Calculated properties

tetragonal Ti2MoN3 (#123); DFT (PBEsol); DOS within ~0.4 eV of EF 0.737 states/eV per atom
V4Mo2MnFe (Pmm2); vdW-DF (remark: doubtful: the average over energy may be far from the value at the Fermi level itself, and can even change the other way); DOS within ~0.4 eV of EF 0.756 states/eV per atom
Mo2P3 (P-6m2), Se substituting for P (6-fold site), 1 in 21; HSE06 hybrid DFT; DOS within ~0.4 eV of EF 0.219 states/eV per atom
orthorhombic Ba3Mg6Pt3Ag2Au (#42); DFT (PBEsol); DOS within ~0.4 eV of EF 0.434 states/eV per atom; mixing enthalpy with respect to I4mm BaMg2PtAu and I4mm BaMg2PtAg 0.110 meV/atom